First-principles data

formula & symmetry & system & functional & remark & result \\
\hline
TaNb3Se8 & P2/m & +0.5% biaxial strain in the (100) plane & PBE & - & density of states within about 0.4 eV of the Fermi level 0.639 states/eV per atom \\
AuCuSn2 & P3m1, No. 156 & +2% axial strain in the [0001] direction & r²SCAN+D3(BJ) & - & density of states within about 0.4 eV of the Fermi level 0.322 states/eV per atom \\
FePt & R-3m, No. 166 & spin-restricted & LDA & - & density of states within about 0.4 eV of the Fermi level 1.857 states/eV per atom \\
Ta3Si3C5 & Cm, No. 8 & (001) in-plane biaxial strain of +3%, no out-of-plane cell relaxation & PW91 & - & density of states within about 0.4 eV of the Fermi level 0.221 states/eV per atom \\
Li3Ni3TeO8 & R-3m, No. 166 & -2.4% (0001) biaxial strain & r²SCAN & - & density of states within about 0.4 eV of the Fermi level 0.197 states/eV per atom; spin polarisation near the Fermi level 95.09 %; largest spin moment on one atom 1.416 μB \\
Ru4Rh2CoNiAl8 & Cmmm, No. 65 & - & vdW-DF-C09 & - & density of states within about 0.4 eV of the Fermi level 0.444 states/eV per atom \\
Pd3Cd7 & Im-3m, No. 229 & at the lattice parameters of Pd3Ga7 & PBEsol & - & density of states within about 0.4 eV of the Fermi level 0.329 states/eV per atom \\
TaW2Mo2C5 & P-6m2, No. 187 & - & r²SCAN & - & density of states within about 0.4 eV of the Fermi level 0.283 states/eV per atom; energy relative to the P3m1 order with 7% unlike pairs 0.094 meV/atom \\
Ti2MoAlC2 & P63mc, No. 186 & at p = 7.5 GPa & PBE & - & density of states within about 0.4 eV of the Fermi level 0.344 states/eV per atom \\
In & Im-3m, No. 229 & - & PBE & - & density of states within about 0.4 eV of the Fermi level 0.477 states/eV per atom \\
Ti12BCSi4 & P-62m, No. 189 & -1.6% (0001) biaxial strain & PBE & - & density of states within about 0.4 eV of the Fermi level 0.619 states/eV per atom; energy relative to the unstrained cell 7.779 meV/atom; mean in-plane stress, positive in tension -5.294 GPa \\
Hf3Mo2WC3N3 & P31m, No. 157 & (0001) in-plane biaxial strain of +2%, no out-of-plane cell relaxation & PBEsol & - & density of states within about 0.4 eV of the Fermi level 0.382 states/eV per atom; energy relative to the unstrained cell 19.00 meV/atom; mean in-plane stress, positive in tension 13.48 GPa \\
NbTi3O8 & Immm, No. 71 & (001) in-plane biaxial strain of -1.5%, no out-of-plane cell relaxation & PBE & doubtful: the average over energy may be far from the value at the Fermi level itself, and can even change the other way & density of states within about 0.4 eV of the Fermi level 0.340 states/eV per atom \\
BaSr2Ru3O9 & P4/mmm & - & PBE & doubtful & density of states within about 0.4 eV of the Fermi level 0.519 states/eV per atom; largest spin moment on one atom 1.392 μB \\
NbW3Se8 & Pm, No. 6 & - & r²SCAN & - & density of states within about 0.4 eV of the Fermi level 0.334 states/eV per atom \\
PdSe2 & Pa-3 & +1.5% biaxial strain in the (001) plane & rVV10 & - & density of states within about 0.4 eV of the Fermi level 0.576 states/eV per atom; energy relative to the unstrained cell 1.605 meV/atom; mean in-plane stress, positive in tension 0.987 GPa \\